Simulation summary

- Al2O3, O primary knock-on atom (PKA), corundum lattice, 190-atom box at 0 K, 35.7 eV transferred to an atom with 4 bonds to Al, knocking it away from a bond partner roughly 3° off their bond line, 45° from heading straight at a bonded atom, inclined 60° to the c-axis, O atom 4.5 Å ahead lying 1.0 Å off the initial line of flight, single simulation: r2SCAN molecular dynamics recoil atom displacement after 2.71 fs 0.55 Å, recoil atom displacement after 3.81 fs 0.77 Å, recoil atom displacement after 5.52 fs 1.08 Å, recoil atom displacement after 8.69 fs 1.56 Å, recoil atom displacement after 12.51 fs 2.07 Å, recoil atom displacement after 18.45 fs 2.83 Å
- HfO2, O primary knock-on atom (PKA), monoclinic baddeleyite structure, axes a < b < c, β = 99°, bonded to 3 Hf, 192-atom cell at 0 K, kicked about 3° off the line of one of its bonds, towards that neighbour, 3° from pointing at a bonded neighbour, 68° from the c axis, on a line that passes 0.1 Å from the Hf atom 2.0 Å ahead, one trajectory after a recoil of 35.7 eV: r2SCAN molecular dynamics (remark: the pseudopotentials are a few % off in the closest collision) recoil atom displacement after 27.55 fs 1.82 Å, recoil atom displacement after 42.14 fs 2.32 Å, recoil atom displacement after 62.55 fs 2.40 Å, recoil atom displacement after 94.24 fs 1.89 Å, recoil atom displacement after 139.67 fs 1.55 Å, recoil atom displacement after 210.29 fs 1.47 Å
- Si (space group Fd-3m), Si primary knock-on atom (PKA), E_PKA = 20.6 eV, one run, T = 0 K, 144 atoms, CN = 4 (Si), initial velocity along [0.72 1 0.27], 24° off the PKA→bonded neighbor vector, impact parameter b = 1.0 Å to Si 2.1 Å ahead: r2SCAN molecular dynamics recoil atom displacement after 3.82 fs 0.45 Å, recoil atom displacement after 4.81 fs 0.56 Å, recoil atom displacement after 8.03 fs 0.89 Å, recoil atom displacement after 12.13 fs 1.19 Å, recoil atom displacement after 16.86 fs 1.46 Å, recoil atom displacement after 24.34 fs 1.84 Å